Simulation summary

Q: What does DFT (LDA) give for CsCeO2 (space group P4/mmm) (+2% uniaxial strain along [001])?
A: The net magnetization is 0.06 μB/atom.

Q: What does PBE+U give for Ni11CdO16 (space group P-4m2)?
A: The net magnetization is 0.07 μB/atom.

Task: estimate the hybrid DFT (HSE06) result for VAlO3 (space group R-3).
Answer: net magnetization 0.40 μB/atom

Q: What does DFT (PBEsol) give for Mn6AlBSb (space group P-6)?
A: The net magnetization is 1.03 μB/atom.

Q: What does DFT (PBEsol) give for Hf2Ti2CrN5 (space group I4mm)?
A: The net magnetization is 0.23 μB/atom.

Task: estimate the DFT (r2SCAN) result for ZrTiV2O8 (space group C222).
Answer: net magnetization 0.17 μB/atom

Q: What does DFT (PBEsol) give for CaCu5-type lanthanum pentanickel (+0.8% biaxial strain in the (0001) plane)?
A: The net magnetization is 0.23 μB/atom.

Q: What does DFT (PBE) give for Co3Ag (space group Pmmm) (-1.5% biaxial strain in the (001) plane)?
A: The net magnetization is 1.24 μB/atom.

Q: What does TPSS give for LiCrAsCl (space group P3m1)?
A: The net magnetization is 0.75 μB/atom.

Q: What does DFT (LDA) give for Fe4Co3Pd (space group Im-3m) (on the lattice of Fe4Co3Ni)?
A: The net magnetization is 2.01 μB/atom.

Task: estimate the DFT (LDA) result for C14 ZrMn2 (space group P6_3/mmc) (spins ferromagnetic).
Answer: net magnetization 0.00 μB/atom

Task: estimate the rSCAN result for Ni2CoSn (space group Fm-3m).
Answer: net magnetization 0.48 μB/atom

Task: estimate the DFT (PBEsol) result for Fe4CoPd5 (space group P4/mmm).
Answer: net magnetization 1.52 μB/atom

Task: estimate the DFT (LDA) result for NaCl-type thulium monoarsenide.
Answer: net magnetization 0.84 μB/atom

Task: estimate the DFT (PBEsol) result for Fe2Pt3Co3 (space group P4mm).
Answer: net magnetization 1.45 μB/atom

Q: What does DFT (PBEsol) give for Mn2Cu3 (space group C2/m) (+1% biaxial strain in the (001) plane)?
A: The net magnetization is 1.30 μB/atom.